compound; space group; functional; remark; highest optical phonon frequency at Γ [cm⁻¹]
Zn4S3Te; Pm; r2SCAN; without LO-TO splitting; 321
TaTiC; R3m; SevenNet-l3i5 (machine-learned potential); without LO-TO splitting; 653
PbHg2BeTe4; R3m; PET-OMAD-S+D3(BJ) (machine-learned potential); without LO-TO splitting; 453
AuSn2Bi; R-3m; PET-OMat-S (machine-learned potential); without LO-TO splitting; 120
CsCuZnSe2; Cmme; PBEsol; without LO-TO splitting; 312
Ce4IrSeS2; P2/m; MACE-MPA-0 (machine-learned potential); without LO-TO splitting; 232
Cs2PbCl4; C2/m; r2SCAN; without LO-TO splitting; 198
TiFe4In; F-43m; PBEsol; "doubtful; without LO-TO splitting"; 367
SnMg5Se4Te2; P3m1; PET-OMat-S (machine-learned potential); without LO-TO splitting; 292
Hf2Sn; P63/mmc; LDA; without LO-TO splitting; 190
In2SeS; P-6m2; PET-OMAD-S+D3(BJ) (machine-learned potential); without LO-TO splitting; 284
Cu2FeGeSe4; Pmn2_1; MACE-MPA-0 (machine-learned potential); "not the ground state; without LO-TO splitting"; 223